Task: estimate the r²SCAN result for Sc5Si2Te2 [Cmce].
Answer: bulk modulus B 76 GPa